First-principles data

Calculations on a lithium interstitial paired with silicon-site magnesium in α-quartz silica (most stable geometry for each charge state) with HSEsol (remark: the spin is unsure; the supercell may bias an open shell's anisotropy; not checked against measurements) yield a P_min (q = +1, E_F at VBM), lowest principal value of the elastic dipole tensor P_ij (P > 0 for expansion) of 0.3 eV, a median eigenvalue of P_ij for q = +1 and E_F = E_v (positive = lattice expansion) of 2.7 eV and a largest elastic dipole eigenvalue at charge +1, Fermi energy at the valence-band maximum (positive if the lattice expands) of 8.3 eV.

Calculations on a silicon-on-nitrogen antisite defect paired with a silicon-on-nitrogen antisite defect in beta-silicon nitride (charge -1, spin 1/2, on the N site with 3 Si at a mean 1.73 Å and the N site with 3 Si at a mean 1.73 Å, about C1 symmetry, nucleus: Si with 3 N at 1.73 Å and 1 Si at 2.19 Å, 3.81 Å from the atom with the most spin) with PBEsol on HSE06 geometries (remark: this charge is never the stable one) yield a Voronoi spin population of the atom of 0.013 electrons.

Calculations on an Li atom occupying an Zr site in amorphous Cu50Zr50 (mean across local environments, one per site) with RPBE on r2SCAN geometries (remark: not checked against measurements; a learned potential made the glass; only 1 site gave a value) yield a substitution energy relative to bulk Li and bulk Zr of 0.56 eV.

With r2SCAN+rVV10, we obtain for molybdenum-site vanadium in 2H-molybdenum ditelluride (P6_3/mmc) a nearest-neighbor V-Te distance (charge state 0) of 2.67 angstrom and a displacement of V from the lattice site in charge state 0 of 0.06 angstrom.

With ωB97M-V/SMD//B3LYP-D4, we obtain for Si–N bond cleavage by aqueous OH⁻ in the silicon nitride cluster model Si(NH2)3-NH2 (1 extra explicit H2O, 1 M etchant, associative mechanism) (remark: this method missed its lab check; with so few waters the barrier may be far off; ωB97M-V's Si-N barriers are far below those from measured etch rates) a largest free energy barrier at 25 °C measured from the reactants or any preceding minimum of 61.7 kJ/mol, a log10(k_Eyring/s⁻¹) per bond at 25 °C with 1 mol/L etchant of 2.0 and a base-10 logarithm of the second-order rate constant per bond in L/(mol·s) from the Eyring equation at 25 °C and infinite dilution of 2.0.

With TASK on r2SCAN geometries, we obtain for InGaZnO4 (R3m) with P on 11.1% of the Zn sites (1.4×10²¹ cm⁻³) (crystal with Ga and Zn in separate layers, periodic array of neutral dopants, at the undoped r2SCAN lattice, site symmetry m, no spin-orbit coupling) (remark: not checked against measurements; the host is distorted throughout the cell; another form is close in energy, and other methods may prefer it; the valence band edge is ill-defined) a calculated P p gap-level centroid, E − E_VBM of 1.36 eV, a calculated P p in-gap band minimum above the valence-band edge of 1.20 eV, a calculated maximum energy of the P p level in the gap above the VBM of 1.40 eV, a fractional occupation of the P p impurity level within the gap of 100 % and a share on P of the P p level in the gap of 32 %.

Calculations on the reaction Rh(C2H4)2(acac)* → Rh(C2H4)(acac)* + C2H4* on Rh(111) precovered with 23.5 B per nm² (1.57 nm² cell, acac: acetylacetonate) with optB88-vdW//rev-vdW-DF2 (remark: the same calculation in rev-vdW-DF2 missed its lab check on clean surfaces' barriers; an adsorbed state may be short-lived; the layer has a lower arrangement that the search missed; the surface itself rearranges; the search may have missed a lower arrangement of the layer) yield an E_a from the adsorbed reactant of 0.37 eV.

Calculations on a shorted capacitor of polar (Pca21) Hf0.5Zr0.5O2 (111) between Ir(111) electrodes (6 cation planes thick, ordered alloy, fcc Ir strained to fit the film, abrupt single-domain model, polarization counted from cubic fluorite, polarized from bottom to top, with one O vacancy just under cation plane 3 from the bottom (by its place in the cubic fluorite), on a site that is threefold in the bulk, one per 45 Å², neutral cell) with LDA on r2SCAN+rVV10 geometries (remark: not checked against measurements; includes a local reversal of the film's polarization) yield an energy of vacancy formation (uncorrected, O2 reservoir at 0 K) of 6.08 eV.

Calculations on oxygen-site sulfur paired with oxygen-site fluorine in monoclinic hafnium oxide (P2_1/c) (charge -1, on the O site with 3 Hf at 2.04 to 2.14 Å, atom: F with 3 Hf at 2.12 to 2.36 Å, 5 O at 2.47 to 2.68 Å and 1 S at 2.65 Å, part of the defect) with DFT (r2SCAN) yield a ground-state Bader charge of F of -0.80 e.

Calculations on a molybdenum interstitial in corundum (alumina) (charge +1, spin 1/2, about Ci symmetry, nucleus: O with 4 Al at 1.87 to 2.11 Å and 1 Mo at 2.14 Å, 2.14 Å from the atom with the most spin, mean of 2 alike) with r2SCAN on HSE06 geometries (remark: in a test radical the isotropic part was over 25% off the all-electron value) yield an a_iso(¹⁷O) of -2.02 MHz and an anisotropic ¹⁷O hyperfine coupling constant b (A∥ = a + 2b) of -2.56 MHz.

With TASK, we obtain for Si on Hf's site near the interface of monoclinic HfO2(001) on amorphous SiO2 (0.4 Å into the monoclinic HfO2 from interface 2, at a site bonded to 7 O) (remark: one site in one model; includes a wider rearrangement of the stack; not converged with the cell's size; the same calculation in HSE06 missed its lab check) an ε(0/-2) − E_VBM (monoclinic HfO2) of 5.32 eV.

Calculations on Si substituting for N at the cation-centred (111) coherent twin boundary in HfN (hafnium nitride) (Fm-3m) with DFT (r2SCAN) (remark: not checked against measurements; the reference site may not be converged) yield an E_seg at the site nearest the fault plane, negative for binding of -0.366 eV and a Δγ per 1% of sites (dilute random solution estimate) of -1.1 mJ/m².

With r2SCAN on r2SCAN+rVV10 geometries, we obtain for a surface O atom (bonded to H and Ga; accepting 2 H bonds from O, donating an H bond to F; 0.1 Å below the adsorbate-free surface's top heavy atom) beside reacted MoF6 (turned into F6MoO (with O from the slab, on Ga)) on GaN(0001) with 0.75 ML OH and 0.25 ML H2O together capping every top Ga atom (adsorbate coverage of 0.95 per nm²) (remark: the slab has an unscreened polarization field; the surface is metastable, as it has a lower form; other products may be lower) a ground-state Bader charge of O of -1.32 e and a Bader charge of O with the core hole (hole charge included) of -0.80 e.

Calculations on the band of the antisymmetric Si-Cl stretch of Cl bonded to Si (2 modes per cell) at the reacting site after the step SiCl4(g) → SiCl3* + Cl* (at two bonded surface atoms (bare Si and bare Si)) on Si(110) slab with H atoms on the remaining surface sites (A_cell = 1.3 nm²) with DFT-PBEsol (remark: the product may have lower forms) yield an intensity-weighted average harmonic wavenumber of 554 1/cm.

With ωB97M-V/SMD//B3LYP-D4, we obtain for the first transition state in the aqueous cleavage of the Si-H bond of Si(SiH3)2F-H (a cluster model of silicon) by water (helped by NH3) (3 further explicit waters, etchant at 1 mol/L, associative path; at this point: Si-O forms and H transfer) a WBI(Si–H_leaving) of 0.91, a partial charge on the central Si from IAO population analysis of 0.74 e, an IAO partial charge of the leaving hydrogen atom of -0.17 e and a Wiberg index of the developing Si···O bond of 0.36.

With G0W0 from r2SCAN + r2SCAN+rVV10 relaxation energies, we obtain for interstitial Co in Ge4Se3S (P-1) (an ordered alloy) (remark: a lower state may be missing; less sure for a partly filled d or f shell; a charge may not be stable; not converged with the cell's size; not checked against measurements) a transition level ε(0/-1) measured from the VBM of 0.93 eV.

With r2SCAN+rVV10, we obtain for W(CO)6 on the fluorinated rutile SnO2(110) surface carrying 4.7 terminal and 4.7 bridging F atoms per nm² (molecular adsorbate, areal density 0.78 nm⁻²) (remark: the gap nearly closes, so it's sensitive to the cell and method) a closest nonbonded contact between adsorbate O and surface Sn of 3.47 angstrom and a maximum change in W–C bond length upon adsorption of 0.017 angstrom.

Calculations on magnesium- and tantalum-codoped wurtzite AlN, with 25% and 12.5% of cation sites occupied, respectively ((0001) film, -3% biaxial strain, Al30Mg12Ta6N48 SQS cell, homogeneous polarization switching via the h-BN-like structure) with HSE06 on r2SCAN+rVV10 geometries yield a calculated band gap (at the transition state) of 1.7 eV.

Calculations on interstitial H in amorphous InGaZnO4 (cooled at 270 K/ps) (168-atom sample no. 5, Fermi level at the conduction band minimum, against ½H2) with hybrid DFT (HSE06) (remark: a learned potential made the glass; the activation energy is too high, to judge by measurements) yield a formation plus migration energy for long-range diffusion, from the lowest-energy site, charge state +1 of -0.03 eV.

Calculations on V_Si near the Si2N2O/Si(001) interface (3.5 Å from interface 1 on the Si side) with hybrid DFT (HSE06) (remark: one site in one model; a nearby site is lower; a lower state of another sort isn't counted; a broken-symmetry spin state; this method missed its lab check) yield a thermodynamic charge-state transition energy (0/-1) from the top of the silicon valence band of 0.75 eV and a thermodynamic charge-state transition energy (-1/-2) from the top of the silicon valence band of 1.10 eV.

With DD-PBE0 on r2SCAN geometries, we obtain for Rh interstitial in a-La2Si2O7 (most stable site in each amorphous cell, cell-averaged) (remark: not checked against measurements; a learned potential made the glass) a transition level ε(+3/+2) measured from the VBM of 2.53 eV, a transition level ε(+2/+1) measured from the VBM of 3.36 eV, a transition level ε(+1/0) measured from the VBM of 4.38 eV and a transition level ε(0/-1) measured from the VBM of 4.91 eV.

With DFT (r2SCAN), we obtain for an aluminum interstitial in AlN (aluminum nitride) (M_tot = 1 μ_B at q = 0, M_tot = 0 μ_B at q = -1, metastable state at q = -1) (remark: this method missed its lab check) a transition level ε(0/-1) measured from the VBM of 4.76 eV and a transition level ε(0/-1) measured down from the CBM of 0.15 eV.

With hybrid DFT (HSE06), we obtain for Sb on Y's site in cubic Y2O3 (Ia-3) (charge +1, spin 1/2, on the Y site with 6 O at a mean 2.28 Å, about C3 symmetry, nucleus: O with 1 Sb at 2.22 Å and 3 Y at 2.29 to 2.35 Å, 2.22 Å from the atom with the most spin, mean of 3 alike) (remark: this charge is never the stable one) a p-orbital spin population in the atom's PAW sphere of 0.089 electrons.

With r2SCAN+rVV10 on rev-vdW-DF2 geometries, we obtain for an ordered monolayer of the amine C12H27N (R-NH2 → RNH2*, R = dodecyl) on bare Pd(111) (remark: not checked against measurements; r2SCAN+rVV10's magnetism here may be an artefact; a small difference, which magnifies errors) a grafting energy per additional molecule between grafting densities of 3.81 and 4.36 nm⁻² (negative = favourable) of -1.1 eV and a grafting energy per additional molecule between grafting densities of 4.36 and 5.09 nm⁻² (negative = favourable) of -1.0 eV.